Calculated properties

r2SCAN meta-GGA run on Zr6Cu5Al (Immm) finished: net magnetization = 0.3 μB/atom
r2SCAN meta-GGA run on La6CoPt2 (P2_1/c) finished: bulk modulus of elasticity = 34.2 GPa
r2SCAN meta-GGA run on UIn3 (Pm-3m) finished: elastic modulus c11 = 119 GPa, elastic modulus c12 = 44.6 GPa, elastic modulus c44 = 48.9 GPa
r2SCAN + spin-orbit coupling run on InAsO4 (indium arsenate) (Cmcm) finished: spin-splitting energy ΔE (VB) = 0.00 meV, coefficient α of the SOC-induced valence-band spin splitting = 0.00 eV Å, spin-orbit-induced spin splitting in the conduction band = 0.00 meV, conduction band spin splitting parameter α_c = 0.00 eV Å